DFT results

Crystal, Symmetry, Case, Theory, Remark, Result
tetragonal C1 Te2 Ti2, "I4/mmm, No. 139", "P_Te center, 1 of 10 replaced", DFT-LDA, -, electronic density of states near the Fermi level (within about 0.4 eV) 0.645 states/eV per atom
Na2CuO2, Immm, "(010) surface, 9.1 Å film", DFT (PBEsol), doubtful: it includes the strain energy of another functional's geometry, surface energy per unit area 0.6 J m-2
orthorhombic Ge1 Si5 W3, "Fmm2, No. 42", "(010) surface plane, thickness t = 20.7 Å", DFT (PBE), -, WF 4.3 eV
trigonal Al1 As1 Ga2 P2, "P3m1, No. 156", "(11-20) surface plane, thickness t = 5.9 Å", DFT (PBE), -, electron affinity χ 4.9 eV